DFT results

## RuSrSi$_{3}$ [No. 107], (100) slab, 4.2 Å film
PBEsol+DMFT results
largest persistent d-electron local moment in the paramagnet: 0.142 Bohr magnetons
largest equal-time local magnetic moment of any d shell: 1.447 Bohr magnetons
mass enhancement m*/m: 1.093

## NiPd$_{2}$Te$_{2}$ [No. 72]
PBEsol+DMFT results
largest persistent d-electron local moment in the paramagnet: 0.077 Bohr magnetons
largest equal-time local magnetic moment of any d shell: 0.981 Bohr magnetons
mass enhancement m*/m: 1.160